First-principles data

Mg3HgS4 (Cmmm), +1.8% shear strain between [100] and [010] by vdW-DF3-opt1 (remark: doubtful: the gap is so narrow that the bands may be crossed or inverted) → calculated smallest direct gap 0.102 eV